1. amorphous Ga-Zn-O with Ga:Zn = 5:1, O atom (bonded to 3 Ga at 1.83 to 1.94 Å), quenched, defect-free, sample ID 8: r2SCAN with semicore states (remark: such values missed their lab check; a learned potential made the glass; the sign means little, as η is near 1) C_Q (e²qQ/h) of ¹⁷O -5.24 MHz
2. low-density a-InGaZnO4 (ρ = 4.75 g/cm³), O atom (bonded to 2 In and 1 Ga; 3.85 Å from the defect) at an O vacancy with one H 4.1 Å away (charge +1; as H on metal; the missing O was bonded to 2 Ga and 1 Zn; the metals nearest to the vacant site are Zn at 2.0 Å, Ga at 2.5 Å, Ga at 3.3 Å, In at 3.6 Å and In at 3.7 Å): r2SCAN (remark: such values missed their lab check; a learned potential made the glass; includes a lasting rearrangement of the glass) C_Q (e²qQ/h) of ¹⁷O 4.57 MHz, EFG asymmetry parameter η 0.29
3. amorphous InGaZnO_x (In/Ga/Zn molar ratio 1/3/6), O atom (bonded to 4 Zn; 2.66 Å from the defect) at interstitial H (charge -1; as H on metal; nearest metals Zn at 1.7 Å, Ga at 1.7 Å, Zn at 2.5 Å, Zn at 2.9 Å and Zn at 3.1 Å): r2SCAN (remark: such values missed their lab check; a learned potential made the glass; usually not the lowest form at this charge; the sign means little, as η is near 1) C_Q (e²qQ/h) of ¹⁷O -2.82 MHz, EFG asymmetry parameter η 0.98
4. amorphous In-Ga-Zn oxide (In:Ga:Zn = 2:3:1), O atom (bonded to 1 In and 3 Ga at 1.88 to 2.30 Å), defect-free, quenched sample 3: r2SCAN with semicore states (remark: such values missed their lab check; a learned potential made the glass) C_Q (e²qQ/h) of ¹⁷O 3.00 MHz
5. amorphous In-Ga-O with In:Ga = 1:5, O atom (bonded to 1 In and 2 Ga; 3.95 Å from the defect) at an O vacancy (charge +2; the missing O was bonded to 1 In and 2 Ga; nearest metals Ga at 2.4 Å, Ga at 2.6 Å, In at 2.6 Å, In at 3.0 Å and Ga at 3.1 Å): LAK on r2SCAN geometries (remark: such values missed their lab check; a learned potential made the glass; includes a lasting rearrangement of the glass) C_Q (e²qQ/h) of ¹⁷O 1.65 MHz
6. amorphous In-Ga-O with In:Ga = 1:2, O atom (bonded to 2 In and 2 Ga; to 2 In and 1 Ga without the defect; 3.80 Å from the defect) at an O vacancy holding two H (charge +2; as one H on metal and a hydroxyl; the missing O was bonded to 3 Ga; nearest metals Ga at 1.8 Å, Ga at 2.3 Å, Ga at 2.7 Å, Ga at 3.0 Å and Ga at 3.0 Å): LAK on r2SCAN geometries (remark: such values missed their lab check; a learned potential made the glass) C_Q (e²qQ/h) of ¹⁷O -2.17 MHz
7. amorphous In-Ga oxide (In:Ga = 2:1), O atom (bonded to 1 In and 2 Ga at 1.95 to 2.28 Å), defect-free, quenched sample 3: r2SCAN with semicore states (remark: such values missed their lab check; a learned potential made the glass) C_Q (e²qQ/h) of ¹⁷O -4.65 MHz
8. amorphous In-Ga-Zn oxide (In:Ga:Zn = 1:1:4), O atom (bonded to 1 In, 1 Ga and 1 Zn; 3.03 Å from the defect) at an O vacancy holding two H (charge +2; as one H on metal and a hydroxyl; the missing O was bonded to 1 In, 1 Ga and 2 Zn; nearest metals Ga at 1.9 Å, Zn at 2.0 Å, In at 2.6 Å, Ga at 3.3 Å and Zn at 3.5 Å): LAK on r2SCAN geometries (remark: such values missed their lab check; a learned potential made the glass; the structure isn't a minimum in HSE06; the sign means little, as η is near 1) C_Q (e²qQ/h) of ¹⁷O -4.25 MHz
9. amorphous InGaZnO_x (In/Ga/Zn molar ratio 3/2/1), O atom (bonded to 2 Ga and 1 Zn at 1.84 to 2.00 Å), quenched, defect-free, sample ID 8: LAK on r2SCAN geometries (remark: such values missed their lab check; a learned potential made the glass) C_Q (e²qQ/h) of ¹⁷O 5.33 MHz
10. amorphous In-Zn-O with In:Zn = 1:5, O atom (bonded to 2 In and 2 Zn; 2.97 Å from the defect) at an O vacancy holding two H (charge +2; as one H on metal and a hydroxyl; the missing O was bonded to 4 Zn; nearest metals Zn at 1.9 Å, Zn at 2.0 Å, Zn at 2.2 Å, Zn at 2.4 Å and Zn at 2.7 Å): r2SCAN (remark: such values missed their lab check; a learned potential made the glass) C_Q (e²qQ/h) of ¹⁷O 2.69 MHz, EFG asymmetry parameter η 0.56
11. amorphous Ga-Zn-O with Ga:Zn = 1:2, O atom (bonded to 4 Zn at 1.96 to 2.09 Å), quenched, defect-free, sample ID 3: r2SCAN with semicore states (remark: such values missed their lab check; a learned potential made the glass) C_Q (e²qQ/h) of ¹⁷O -1.59 MHz
12. amorphous In-Ga-Zn oxide (In:Ga:Zn = 2:1:2), O atom (bonded to 2 In and 2 Zn; 3.02 Å from the defect) at an O vacancy with one H 2.9 Å away (charge -1; as H on metal; the missing O was bonded to 2 Ga and 1 Zn; the metals nearest to the vacant site are In at 2.1 Å, In at 2.1 Å, Zn at 2.2 Å, Zn at 3.3 Å and Ga at 3.4 Å): HSE06 on r2SCAN geometries (remark: such values missed their lab check; a learned potential made the glass; it may ionize in a larger cell; metals trap two of the electrons, and in HSE06 such forms are almost never as stable as charge +1; includes a lasting rearrangement of the glass) C_Q (e²qQ/h) of ¹⁷O -3.22 MHz
13. amorphous InGaZnO_x (In/Ga/Zn molar ratio 4/2/3), O atom (bonded to 2 In and 2 Zn; 3.91 Å from the defect) at an O vacancy with one H 2.2 Å away (charge -1; as H on metal; the missing O was bonded to 2 In and 2 Ga; the metals nearest to the vacant site are In at 1.5 Å, Zn at 1.7 Å, In at 2.3 Å, Ga at 2.8 Å and Ga at 3.7 Å): LAK on r2SCAN geometries (remark: such values missed their lab check; a learned potential made the glass; metals trap two of the electrons, and in HSE06 such forms are almost never as stable as charge +1) C_Q (e²qQ/h) of ¹⁷O 2.45 MHz
14. amorphous Ga-Zn-O with Ga:Zn = 2:1, O atom (bonded to 3 Ga; 3.75 Å from the defect) at interstitial H (charge +1; as a hydroxyl; nearest metals Zn at 2.3 Å, Ga at 2.4 Å, Zn at 2.8 Å, Ga at 3.0 Å and Ga at 3.1 Å): r2SCAN (remark: such values missed their lab check; a learned potential made the glass) C_Q (e²qQ/h) of ¹⁷O 5.66 MHz, EFG asymmetry parameter η 0.28
15. amorphous InGaZnO_x (In/Ga/Zn molar ratio 1/2/1), O atom (bonded to 2 Ga and 2 Zn; 2.97 Å from the defect) at interstitial H (charge -1; as H on metal; nearest metals Ga at 1.6 Å, Zn at 2.2 Å, Zn at 2.6 Å, Ga at 3.1 Å and Ga at 3.2 Å): HSE06 on r2SCAN geometries (remark: such values missed their lab check; a learned potential made the glass; usually not the lowest form at this charge; includes a lasting rearrangement of the glass) C_Q (e²qQ/h) of ¹⁷O 1.68 MHz
16. amorphous InGaZnO_x (In/Ga/Zn molar ratio 4/1/1), O atom (bonded to 2 In, 1 Ga and 1 Zn; 2.81 Å from the defect) at interstitial H (charge -1; as H on metal; nearest metals Zn at 1.6 Å, In at 2.4 Å, Ga at 2.9 Å, In at 3.0 Å and In at 3.0 Å): LAK on r2SCAN geometries (remark: such values missed their lab check; a learned potential made the glass; usually not the lowest form at this charge; the sign means little, as η is near 1) C_Q (e²qQ/h) of ¹⁷O 2.67 MHz
17. amorphous Ga-Zn oxide (Ga:Zn = 1:5), O atom (bonded to 4 Zn; 2.49 Å from the defect) at an O vacancy holding one H (charge -1; as H on metal; the missing O was bonded to 1 Ga and 2 Zn; nearest metals Ga at 1.5 Å, Zn at 1.5 Å, Zn at 1.9 Å, Zn at 3.1 Å and Zn at 3.2 Å): LAK on r2SCAN geometries (remark: such values missed their lab check; a learned potential made the glass; it may ionize in a larger cell; metals trap two of the electrons, and in HSE06 such forms are almost never as stable as charge +1) C_Q (e²qQ/h) of ¹⁷O 2.20 MHz
18. amorphous InGaZnO_x (In/Ga/Zn molar ratio 10/1/1), O atom (bonded to 4 In at 2.03 to 2.50 Å), quenched, defect-free, sample ID 6: r2SCAN with semicore states (remark: such values missed their lab check; a learned potential made the glass) C_Q (e²qQ/h) of ¹⁷O -2.88 MHz
19. amorphous InGaZnO_x (In/Ga/Zn molar ratio 3/1/1), O atom (bonded to 1 In and 2 Ga at 1.96 to 2.11 Å), quenched, defect-free, sample ID 8: r2SCAN with semicore states (remark: such values missed their lab check; a learned potential made the glass) C_Q (e²qQ/h) of ¹⁷O 4.48 MHz
20. amorphous InGaZnO_x (In/Ga/Zn molar ratio 2/1/3), O atom (of a hydroxyl; neighbours Zn at 2.06 Å (which has 4 O), In at 2.08 Å (5 O), Zn at 2.26 Å (5 O); H at 1.039 Å; 1.04 Å from the defect) at an O vacancy holding two H (charge +2; as one H on metal and a hydroxyl; the missing O was bonded to 3 In and 1 Zn; nearest metals In at 2.0 Å, Zn at 2.3 Å, In at 2.4 Å, In at 2.8 Å and Zn at 2.8 Å): HSE06 on r2SCAN geometries (remark: such values missed their lab check; a learned potential made the glass) C_Q (e²qQ/h) of ¹⁷O 3.76 MHz, EFG asymmetry parameter η 0.26
21. amorphous In-Zn-O with In:Zn = 1:3, O atom (bonded to 4 Zn; to 1 In and 3 Zn without the defect; 3.93 Å from the defect) at an O vacancy holding one H (charge -1; as H on metal; the missing O was bonded to 2 In and 2 Zn; nearest metals Zn at 2.1 Å, In at 2.2 Å, In at 2.3 Å, Zn at 2.8 Å and Zn at 3.0 Å): LAK on r2SCAN geometries (remark: such values missed their lab check; a learned potential made the glass; it may ionize in a larger cell; metals trap two of the electrons, and in HSE06 such forms are almost never as stable as charge +1) C_Q (e²qQ/h) of ¹⁷O -2.44 MHz
22. amorphous Ga2O3, O atom (bonded to 3 Ga at 1.84 to 1.89 Å) (the 2nd highest in coupling of 4 such), defect-free, quenched sample 5: r2SCAN with semicore states (remark: such values missed their lab check; a learned potential made the glass) C_Q (e²qQ/h) of ¹⁷O 6.02 MHz
23. amorphous In-Zn-O with In:Zn = 1:2, O atom (bonded to 3 In and 2 Zn; 3.30 Å from the defect) at an O vacancy with one H 2.4 Å away (charge -1; as H on metal; the missing O was bonded to 2 In and 2 Zn; the metals nearest to the vacant site are In at 1.8 Å, Zn at 2.2 Å, In at 2.4 Å, Zn at 2.4 Å and Zn at 3.5 Å): LAK on r2SCAN geometries (remark: such values missed their lab check; a learned potential made the glass; it may ionize in a larger cell; metals trap two of the electrons, and in HSE06 such forms are almost never as stable as charge +1) C_Q (e²qQ/h) of ¹⁷O 1.29 MHz
24. amorphous In-Ga-O with In:Ga = 3:1, O atom (bonded to 2 In and 1 Ga; 3.85 Å from the defect) at two interstitial H from a split H2 (charge 0; as one H on metal and a hydroxyl; the metals nearest to either H are In at 1.9 Å, In at 2.4 Å, Ga at 2.4 Å, In at 2.5 Å and In at 2.9 Å): LAK on r2SCAN geometries (remark: such values missed their lab check; a learned potential made the glass) C_Q (e²qQ/h) of ¹⁷O 3.40 MHz
25. amorphous Ga-Zn oxide (Ga:Zn = 1:1), O atom (bonded to 2 Ga and 1 Zn; 2.94 Å from the defect) at an O vacancy (charge +2; the missing O was bonded to 2 Ga and 1 Zn; nearest metals Zn at 2.5 Å, Ga at 2.9 Å, Ga at 2.9 Å, Zn at 2.9 Å and Ga at 3.1 Å): LAK on r2SCAN geometries (remark: such values missed their lab check; a learned potential made the glass; includes a lasting rearrangement of the glass) C_Q (e²qQ/h) of ¹⁷O 6.06 MHz
26. amorphous InGaZnO_x (In/Ga/Zn molar ratio 1/4/1), O atom (bonded to 3 Ga and 1 Zn; 3.29 Å from the defect) at interstitial H (charge +1; as a hydroxyl; nearest metals Ga at 2.3 Å, Zn at 2.4 Å, Zn at 2.4 Å, Ga at 2.7 Å and Ga at 3.0 Å): r2SCAN (remark: such values missed their lab check; a learned potential made the glass) C_Q (e²qQ/h) of ¹⁷O -2.59 MHz, EFG asymmetry parameter η 0.55
27. In2O3 in the amorphous state, O atom (bonded to 4 In; 2.70 Å from the defect) at interstitial H (charge -1; as H on metal; nearest metals In at 1.9 Å, In at 2.1 Å, In at 2.9 Å, In at 3.3 Å and In at 3.4 Å): HSE06 on r2SCAN geometries (remark: such values missed their lab check; a learned potential made the glass; usually not the lowest form at this charge) C_Q (e²qQ/h) of ¹⁷O 1.74 MHz
28. amorphous In-Ga oxide (In:Ga = 1:1), O atom (bonded to 1 In and 2 Ga at 1.84 to 2.23 Å), defect-free, quenched sample 7: r2SCAN with semicore states (remark: such values missed their lab check; a learned potential made the glass) C_Q (e²qQ/h) of ¹⁷O 4.96 MHz
29. amorphous In-Ga-Zn oxide (In:Ga:Zn = 2:1:1), O atom (bonded to 1 In, 1 Ga and 1 Zn; 3.18 Å from the defect) at an O vacancy holding one H (charge -1; as H on metal; the missing O was bonded to 1 Ga and 2 Zn; nearest metals Zn at 1.6 Å, Ga at 1.6 Å, Zn at 2.6 Å, Zn at 2.7 Å and Zn at 3.4 Å): r2SCAN (remark: such values missed their lab check; a learned potential made the glass; it may ionize in a larger cell; metals trap two of the electrons, and in HSE06 such forms are almost never as stable as charge +1) C_Q (e²qQ/h) of ¹⁷O 4.29 MHz, EFG asymmetry parameter η 0.43
30. amorphous In-Zn-O with In:Zn = 5:1, O atom (bonded to 3 In and 1 Zn; 2.82 Å from the defect) at an O vacancy with one H 4.1 Å away (charge +1; as H on metal; the missing O was bonded to 4 In; the metals nearest to the vacant site are In at 2.2 Å, In at 2.3 Å, In at 2.5 Å, In at 2.7 Å and Zn at 2.9 Å): r2SCAN (remark: such values missed their lab check; a learned potential made the glass; the sign means little, as η is near 1) C_Q (e²qQ/h) of ¹⁷O -1.93 MHz, EFG asymmetry parameter η 0.90